Relaxed structures from a DFT study of vanadium (V, which isn't a vacancy) on La's site in La2O3 (P-3m1)

They can include metastable forms and reference structures, such as a clean host or a free molecule. Learned potentials proposed many of the starting structures, and made any amorphous part.

A periodic cell (La47O72V, net moment 2 μB), relaxed in HSE06:
120
Lattice="0 13.6321 0 11.8057 -6.816 0 0 -6.816 -12.254" pbc="T T T"
O 4.211 -6.963 -12.169
O 7.855 -6.819 -12.25
O 1.969 -3.068 -12.184
O 11.532 -0.147 -12.168
O 7.888 -0.003 -12.25
La 0.002 -4.542 -10.781
La 3.935 -4.542 -10.781
La 1.969 5.707 -10.794
La 5.907 -7.946 -10.74
La 9.853 -7.946 -10.749
La 7.862 -4.567 -10.738
La 11.78 -4.516 -10.747
La 1.969 -1.126 -10.747
La 5.89 -1.129 -10.749
La 9.835 -1.13 -10.74
La 7.881 2.249 -10.738
La 3.963 2.3 -10.747
O 1.969 -5.659 -10.154
O 7.922 -9.126 -10.108
O 11.781 -9.09 -10.064
O 9.837 -5.678 -10.097
O 3.961 -2.274 -10.064
O 7.821 -2.31 -10.108
O 5.906 1.138 -10.097
O 1.969 1.217 -10.116
O 0.023 4.538 -10.064
O 3.914 4.538 -10.064
O 5.906 -5.65 -10.048
O 9.837 1.166 -10.048
O 5.923 -7.95 -8.268
O 9.822 -7.947 -8.316
O 0.011 -4.549 -8.306
O 3.926 -4.549 -8.306
O 7.872 -4.548 -8.285
O 11.795 -4.54 -8.296
O 1.969 -1.107 -8.277
O 5.921 -1.13 -8.315
O 9.82 -1.134 -8.268
O 3.948 2.276 -8.296
O 7.871 2.268 -8.285
O 1.969 5.726 -8.337
La 11.794 -9.085 -7.667
La 3.949 -2.269 -7.667
La 7.862 -2.282 -7.655
La 1.969 1.166 -7.693
La 7.881 4.534 -7.654
La 0.021 4.567 -7.668
La 3.917 4.567 -7.668
La 1.969 7.967 -7.665
La 5.893 -5.67 -7.643
La 9.835 -5.69 -7.648
La 5.908 1.126 -7.648
La 9.85 1.146 -7.643
O 11.749 -6.822 -6.15
O 1.968 3.47 -6.191
O 7.917 -6.806 -6.08
O 1.968 -3.375 -6.119
O 5.881 -3.385 -6.121
O 9.854 -3.435 -6.097
O 3.994 -0.006 -6.15
O 7.826 0.01 -6.08
O 5.889 3.382 -6.097
O 9.862 3.431 -6.121
O 0.018 6.803 -6.108
O 3.919 6.803 -6.108
La 11.78 -4.527 -4.701
La 1.969 -1.146 -4.71
La 3.963 2.289 -4.701
La 9.835 -7.945 -4.619
La 7.892 -4.559 -4.587
La 3.938 -4.517 -4.592
La 5.908 -1.129 -4.619
La 9.852 -1.142 -4.593
La 7.851 2.257 -4.587
La 1.969 5.7 -4.624
La 5.891 5.674 -4.593
La 0 9.115 -4.592
O 1.969 1.149 -4.174
O 7.886 -2.283 -3.955
O 7.857 4.533 -3.955
O 1.969 7.983 -3.957
O 9.888 -5.651 -3.919
O 3.887 -2.236 -3.936
O 9.842 1.138 -3.949
O 5.855 1.165 -3.919
O 0.004 4.501 -3.939
O 3.933 4.501 -3.939
O 5.901 7.954 -3.949
O 0.05 11.396 -3.936
O 7.896 -4.559 -2.15
O 5.928 -1.147 -2.214
O 9.862 -1.149 -2.157
O 1.969 -0.756 -2.168
V 1.969 1.147 -2.212
O 0.32 2.098 -2.163
O 3.618 2.098 -2.164
O 7.847 2.257 -2.15
O 1.969 5.72 -2.223
O 5.881 5.667 -2.157
O 9.815 5.669 -2.214
O 0 9.127 -2.159
O 3.937 9.126 -2.159
La 9.913 -5.707 -1.501
La 7.879 -2.278 -1.531
La 3.924 -2.188 -1.509
La 5.83 1.109 -1.501
La 9.844 1.139 -1.518
La 0.067 4.506 -1.509
La 3.87 4.506 -1.509
La 7.864 4.538 -1.531
La 1.969 7.974 -1.53
La 5.899 7.955 -1.518
La 0.013 11.444 -1.509
O 9.977 -3.487 -0.078
O 5.765 3.329 -0.078
O 1.969 10.402 -0.096
O 5.89 -3.397 -0.004
O 9.853 3.419 -0.004
O 0.009 6.815 -0.014
O 3.929 6.815 -0.014

A periodic cell (La47O72V, charge -2, net moment 4 μB), relaxed in HSE06:
120
Lattice="0 13.6321 0 11.8057 -6.816 0 0 -6.816 -12.254" pbc="T T T"
O 4.051 -6.872 -12.228
O 7.898 -6.799 -12.179
O 9.85 -3.423 -12.245
O 1.981 -3.177 -12.203
O 11.669 -0.099 -12.174
O 7.821 -0.046 -12.171
O 0.018 0.111 -12.209
O 5.873 3.37 -12.235
La 5.903 -7.952 -10.772
La 9.834 -7.944 -10.774
La 0.004 -4.525 -10.779
La 3.919 -4.517 -10.774
La 5.918 -1.139 -10.757
La 9.846 -1.134 -10.753
La 7.862 2.222 -10.754
La 1.955 5.754 -10.808
La 7.877 -4.593 -10.73
La 11.796 -4.536 -10.709
La 1.962 -1.096 -10.748
La 3.946 2.291 -10.725
O 7.874 -9.136 -10.152
O 11.803 -9.061 -10.087
O 5.891 -5.666 -10.079
O 9.852 -5.681 -10.051
O 1.964 -5.617 -10.109
O 7.865 -2.329 -10.112
O 3.938 -2.246 -10.076
O 5.883 1.129 -10.077
O 9.841 1.142 -10.071
O 1.969 1.211 -10.087
O 0.025 4.542 -10.063
O 3.911 4.55 -10.101
O 9.771 -7.986 -8.383
O 5.967 -1.161 -8.367
O 1.972 5.784 -8.391
O 11.794 -11.349 -8.312
O 5.919 -7.947 -8.328
O 7.865 -4.568 -8.276
O 3.941 -4.532 -8.302
O 1.968 -1.075 -8.252
O 9.828 -1.136 -8.284
O 7.874 2.254 -8.308
O 0.003 2.273 -8.201
O 3.93 2.276 -8.246
La 11.779 -9.05 -7.666
La 7.882 -2.297 -7.654
La 3.968 -2.235 -7.657
La 7.847 4.521 -7.681
La 0.064 4.598 -7.652
La 3.892 4.587 -7.676
La 1.959 8.006 -7.671
La 5.89 -5.684 -7.647
La 9.835 -5.747 -7.62
La 5.904 1.093 -7.637
La 9.847 1.134 -7.645
La 1.971 1.17 -7.564
O 2.016 3.755 -6.271
O 11.528 -7.015 -6.241
O 4.201 -0.136 -6.222
O 0.034 6.85 -6.152
O 7.87 -6.881 -6.12
O 1.969 -3.36 -6.113
O 5.887 -3.371 -6.118
O 7.827 0.003 -6.098
O 5.909 3.398 -6.086
O 9.823 3.399 -6.107
O 3.962 6.823 -6.128
O 9.81 -3.412 -6.041
O 1.945 1.164 -4.958
La 9.82 -8.004 -4.625
La 3.954 -4.504 -4.601
La 11.735 -4.502 -4.61
La 1.954 -1.131 -4.642
La 5.902 -1.127 -4.612
La 7.854 2.247 -4.587
La 3.939 2.298 -4.641
La 11.803 2.285 -4.604
La 2.006 5.728 -4.639
La 5.909 5.678 -4.593
La 7.937 -4.531 -4.542
La 9.852 -1.199 -4.545
O 9.869 -5.768 -3.972
O 9.841 1.129 -3.953
O 0.091 4.568 -3.99
O 1.979 8.008 -3.967
O 5.907 7.96 -3.953
O 7.838 -2.257 -3.929
O 3.899 -2.233 -3.926
O 5.855 1.16 -3.915
O 3.942 4.518 -3.931
O 7.838 4.511 -3.919
O 0.036 11.378 -3.93
O 1.97 -0.836 -2.211
O 0.369 2.067 -2.218
O 3.681 2.137 -2.213
O 1.963 5.72 -2.19
O 9.818 5.67 -2.155
O 0.003 9.132 -2.184
O 3.928 9.131 -2.177
O 7.852 -4.616 -2.112
O 5.935 -1.143 -2.135
O 9.884 -1.083 -2.113
O 7.839 2.256 -2.139
O 5.875 5.665 -2.144
La 9.967 -5.636 -1.571
V 2.034 1.105 -1.559
La 0.034 4.425 -1.579
La 7.946 -2.322 -1.541
La 3.908 -2.193 -1.519
La 5.808 1.128 -1.517
La 9.856 1.172 -1.507
La 3.857 4.489 -1.519
La 7.86 4.543 -1.51
La 5.864 7.95 -1.509
La 1.958 7.976 -1.522
La 0.035 11.446 -1.519
O 5.773 3.349 -0.06
O 1.961 10.368 -0.1
O 9.965 -3.475 -0.034
O 3.899 6.861 -0.004

A periodic cell (La47O72V, charge -1, net moment 3 μB), relaxed in HSE06:
120
Lattice="0 13.6321 0 11.8057 -6.816 0 0 -6.816 -12.254" pbc="T T T"
O 7.878 -6.832 -12.252
O 9.815 -10.211 -12.191
O 11.791 -6.767 -12.236
O 9.824 -3.43 -12.241
O 7.831 -0.037 -12.24
O 2.004 -3.116 -12.133
O 11.573 -0.206 -12.134
La 11.796 -11.351 -10.795
La 5.908 -7.958 -10.75
La 3.873 -4.525 -10.829
La 1.908 5.711 -10.816
La 9.84 -7.955 -10.724
La 7.859 -4.552 -10.737
La 11.792 -4.553 -10.728
La 1.977 -1.139 -10.734
La 5.915 -1.131 -10.73
La 9.845 -1.148 -10.725
La 3.933 2.285 -10.745
La 7.883 2.278 -10.733
O 7.86 -9.078 -10.064
O 11.785 -9.09 -10.064
O 1.936 -5.67 -10.128
O 5.861 -5.682 -10.14
O 9.824 -5.683 -10.057
O 3.97 -2.272 -10.064
O 7.841 -2.304 -10.055
O 5.904 1.147 -10.081
O 1.973 1.179 -10.075
O 9.834 1.154 -10.068
O 3.911 4.577 -10.137
O 0.008 4.51 -10.038
O 9.839 -7.952 -8.262
O 5.892 -7.95 -8.322
O 3.912 -4.552 -8.342
O 7.847 -4.57 -8.3
O 11.794 -4.56 -8.274
O 0 -4.542 -8.328
O 1.979 -1.136 -8.282
O 5.91 -1.121 -8.275
O 9.84 -1.138 -8.261
O 3.947 2.293 -8.32
O 7.876 2.28 -8.285
O 1.954 5.69 -8.318
La 5.867 -5.677 -7.678
La 0.013 -2.279 -7.651
La 3.945 -2.289 -7.662
La 9.851 1.141 -7.65
La 3.913 4.556 -7.679
La 1.954 7.956 -7.675
La 9.828 -5.671 -7.621
La 7.869 -2.291 -7.634
La 1.973 1.148 -7.644
La 5.902 1.148 -7.646
La 0.005 4.529 -7.635
La 7.856 4.553 -7.636
O 7.853 -6.836 -6.123
O 1.973 -3.427 -6.143
O 5.878 -3.428 -6.148
O 9.782 -3.423 -6.146
O 0.066 -0.009 -6.092
O 3.94 0.04 -6.117
O 7.862 0.006 -6.095
O 2.019 3.382 -6.145
O 5.906 3.415 -6.138
O 9.862 3.389 -6.108
O 0.02 6.836 -6.128
O 3.94 6.815 -6.139
La 9.846 -7.981 -4.619
La 7.887 -4.568 -4.604
La 3.946 -4.542 -4.614
La 9.85 -1.153 -4.609
La 1.977 -1.12 -4.624
La 5.916 -1.128 -4.607
La 3.94 2.269 -4.62
La 7.889 2.252 -4.611
La 1.98 5.693 -4.622
La 5.903 5.671 -4.614
La 0.011 9.089 -4.61
La 0.048 2.227 -4.5
O 9.847 -5.717 -3.979
O 3.946 -2.274 -3.961
O 7.878 -2.29 -3.964
O 9.855 1.117 -3.956
O 0.028 4.537 -3.996
O 3.934 4.53 -3.954
O 7.864 4.527 -3.97
O 5.907 7.945 -3.953
O 1.981 7.963 -3.957
O 0.031 11.367 -3.956
O 2.025 1.115 -3.888
O 5.914 1.14 -3.946
O 7.893 -4.57 -2.163
O 5.941 -1.151 -2.176
O 9.864 -1.156 -2.175
O 7.89 2.259 -2.176
O 9.827 5.645 -2.212
O 1.975 5.704 -2.208
O 5.893 5.669 -2.18
O 0.004 9.1 -2.176
O 3.948 9.088 -2.17
O 11.703 -4.496 -2.149
O 2.003 -1.084 -2.149
O 3.915 2.228 -2.136
V 2.608 0.773 -1.865
La 9.889 -5.72 -1.516
La 3.963 -2.272 -1.522
La 7.903 -2.296 -1.521
La 5.926 1.121 -1.515
La 9.865 1.125 -1.514
La 0.048 4.505 -1.523
La 3.905 4.528 -1.517
La 7.861 4.531 -1.521
La 5.913 7.93 -1.516
La 1.972 7.965 -1.518
La 0.012 11.394 -1.516
O 3.885 0.032 -0.131
O 5.919 -3.392 0
O 5.903 3.408 -0.034
O 3.939 6.834 -0.008
O 1.955 10.247 -0.033
